Pb4TiO6 in Cc
functional: DFT-r2SCAN
EFG Vzz (Ti): 3.74 ×10²¹ V/m²
Ti-site field-gradient asymmetry parameter: 0.88
abs(CQ) for Ti: 22.4 MHz
highest zero-field quadrupole resonance frequency of the Ti nuclei: 4.40 MHz

Pd3Bi in Pmmn
functional: DFT-r2SCAN
EFG Vzz (Bi): -2.99 ×10²¹ V/m²
Bi-site field-gradient asymmetry parameter: 0.90
abs(CQ) for Bi: 30.6 MHz
highest zero-field quadrupole resonance frequency of the Bi nuclei: 4.74 MHz

Ni5ZnAl4 in P4/mmm
functional: DFT-r2SCAN
EFG Vzz (Zn): -0.29 ×10²¹ V/m²
Zn-site field-gradient asymmetry parameter: 0.00
abs(CQ) for Zn: 0.870 MHz
highest zero-field quadrupole resonance frequency of the Zn nuclei: 0.261 MHz

Fe3NiSi in P213
functional: DFT-r2SCAN
EFG Vzz (Si): 0.38 ×10²¹ V/m²
Si-site field-gradient asymmetry parameter: 0.00